Simulation summary

| Crystal | Case | Method | Remark | Result |
|---|---|---|---|---|
| free-standing wz-AlN(11-20) (bulk space group P6_3mc, thickness of 10 cation layers) | with 1 HF taken up on each face per 27 Å² cell | one-shot HSE06 on r2SCAN+rVV10 orbitals and geometries | not checked against measurements; sensitive to the arrangement of H; the k-mesh can miss a band edge | electron affinity measured from the bulk E_C to the mean of the two surface vacuum levels 2.27 eV |
| interstitial O in amorphous In-Ga-Zn oxide (In:Ga:Zn = 1:3:6) | at a site where it rests at charge 0 as a peroxide ion, with O bonded to Ga at 1.88 Å, Zn at 2.04 Å, and O bonded to Ga at 1.99 Å, Zn at 2.00 Å | r²SCAN | a learned potential made the glass; not checked against measurements, and a related check on crystals missed; the RPA puts such levels lower in energy; one site in one model | (0/2-) level's depth below the conduction band minimum 0.92 eV |